Ag3Mg2AuGe2Te8 (space group #81), (103) surface by r²SCAN+rVV10 -> surface energy 0.43 J/m²
Sc15W8Ru24N12 (space group #147), (0001) surface by DFT (r2SCAN) -> surface energy 1.93 J/m²
BiInSe2 (space group #123), (103) surface by r²SCAN+rVV10 -> surface energy 0.33 J/m²
CaTeO3 (calcium tellurite) (space group #62), (001) surface by DFT (r2SCAN) -> surface energy 0.42 J/m²
La4O (space group #221), (211) surface by r²SCAN+rVV10 -> surface energy 0.94 J/m²
Ag2In2TeSe3 (space group #5), (001) surface by r²SCAN+rVV10 -> surface energy 0.43 J/m²
Zr6ON2 (space group #58), (112) surface by DFT (r2SCAN) -> surface energy 1.88 J/m²
SrLaRu2O6 (space group Pmn21), (101) surface by DFT (r2SCAN) -> surface energy 1.43 J/m²
chalcopyrite BeSiAs2, (110) surface by DFT (r2SCAN) -> surface energy 1.00 J/m²
Sr3As4 (space group #43), (010) surface by r²SCAN+rVV10 -> surface energy 0.68 J/m²
Sc3Rh4In (space group Im-3m), (211) surface by DFT (r2SCAN) -> surface energy 1.94 J/m²
Ba3As (space group #12), (001) surface by r²SCAN+rVV10 -> surface energy 0.33 J/m²
TiWO4 (space group #11), (100) surface by DFT (r2SCAN) -> surface energy 0.82 J/m²
Cs2Ge2Te5 (space group #15), (001) surface by r²SCAN+rVV10 -> surface energy 0.23 J/m²
Nb2V2C3 (space group #12), (101) surface by DFT (r2SCAN) -> surface energy 2.28 J/m²
Ni4SiB (space group Pnma), (100) surface, no spin by DFT (r2SCAN) -> surface energy 2.40 J/m²
Cs4Zn7Sn6Sb10 (space group #161), (11-20) surface, alternative termination by DFT (r2SCAN) (remark: may be polar) -> surface energy 0.47 J/m²
Ni13O14 (space group #148), (10-11) surface by DFT (r2SCAN) -> surface energy 1.27 J/m²
Zn4In2As3I5 (space group #25), (010) surface by DFT (r2SCAN) -> surface energy 0.15 J/m²
BPH4 (space group #51), (201) surface by r²SCAN+rVV10 -> surface energy 0.14 J/m²
SrLaAlGeO6 (space group #216), (211) surface, alternative termination by DFT (r2SCAN) (remark: may be polar) -> surface energy 2.31 J/m²
MnNi2Ge3 (space group #62), (010) surface by DFT (r2SCAN) -> surface energy 1.52 J/m²
HgTa3O7F3 (space group Amm2), (011) surface by DFT (r2SCAN) (remark: perhaps lowered by a distortion) -> surface energy 1.03 J/m²
NbMo (space group Pm-3m), (111) surface by DFT (r2SCAN) -> surface energy 3.04 J/m²
Cu2Be13Te14 (space group #6), (010) surface by r²SCAN+rVV10 (remark: may be polar) -> surface energy 0.59 J/m²
LiMg2SbP (space group #4), (010) surface by r²SCAN+rVV10 (remark: perhaps lowered by a distortion) -> surface energy 0.65 J/m²
Ti3Ru3SiP2 (space group P-62m), (11-21) surface by r²SCAN+rVV10 -> surface energy 2.15 J/m²
Mg6GeN2Se (space group #225), (100) surface by DFT (r2SCAN) (remark: may be polar) -> surface energy 1.18 J/m²
BaSnGe (space group #62), (210) surface by DFT (r2SCAN) -> surface energy 0.41 J/m²
KGaSnSi4P2 (space group #156), (10-11) surface by r²SCAN+rVV10 -> surface energy 0.89 J/m²
CdSc2O4 (space group #62), (100) surface by DFT (r2SCAN) -> surface energy 1.14 J/m²
Cu2HgSiTe4 (space group #82), (110) surface by DFT (r2SCAN) (remark: may be polar) -> surface energy 0.36 J/m²